Simulation summary

Formula & Symmetry & Case & Theory & Remark & Result \\
\hline
CoAg & No. 187 & -3% isotropic strain within the (11$\bar{2}$0) plane & PBEsol & - & lattice constant a 2.630 Å; lattice constant c 4.341 Å; density 10.32 g/cm³; mean distance to the nearest neighbour 2.630 Å; shortest distance from Co to its first shell of neighbours 2.630 Å; longest distance from Co to its first shell of neighbours 2.762 Å \\
CsCl-type LiAu & - & - & r2SCAN & - & volume 14.8 Å³/atom \\
Na3VAs2Cl2 & Fmm2 & at 2 GPa & AM05 & doubtful & electron effective mass 2.47 m_e \\
AgAlTe2 & Amm2 & - & PBE+D3(BJ) & - & lattice constant a 3.907 Å; lattice constant b 3.896 Å; lattice constant c 13.70 Å; density 6.213 g/cm³; mean distance to the nearest neighbour 2.768 Å; shortest distance from Ag to its first shell of neighbours 2.820 Å \\